Simulation summary

At the r²SCAN+rVV10//rev-vdW-DF2 level, CH₃O on Ru(101̄5) with 2.4 Me-amd nm⁻² preadsorbed (1.69 nm² cell, Me-amd: N,N'-dimethylacetamidinate) (remark: the same calculation in rev-vdW-DF2 missed its lab check on clean surfaces; the clean surface's cell may differ in width) shows a ΔΔE_ads vs. clean surface (positive = weaker binding) of 0.46 eV.

At the RPBE//rev-vdW-DF2 level, BH₃ on Rh(111) with 2.5 Me-amd nm⁻² preadsorbed (1.57 nm² cell, Me-amd: N,N'-dimethylacetamidinate) (remark: the same calculation in rev-vdW-DF2 missed its lab check on clean surfaces; the clean surface's cell may differ in width) shows a ΔΔE_ads vs. clean surface (positive = weaker binding) of 0.17 eV.

According to r²SCAN+rVV10//rev-vdW-DF2, MoH2(EtCp)2 adsorbed on Mo(110) precovered with 1.7 (EtCp) per nm² (slab cell with a surface area of 1.75 nm²) (remark: the same calculation in rev-vdW-DF2 missed its lab check on clean surfaces; an adsorbate's ring lies on the surface, and has nearly left its metal; it may split as it lands) has a ΔΔE_ads vs. clean surface (positive = weaker binding) of 0.82 eV.

According to optB88-vdW//rev-vdW-DF2, Ir(MeCp)(chd) adsorbed on Ir(211) precovered with 5.5 H per nm² (1.82 nm² cell, chd: 1,3-cyclohexadiene) (remark: the same calculation in rev-vdW-DF2 missed its lab check on clean surfaces; an adsorbate's ring lies on the surface, and has nearly left its metal; an adsorbed state may be short-lived) has a ΔΔE_ads vs. clean surface (positive = weaker binding) of 1.35 eV.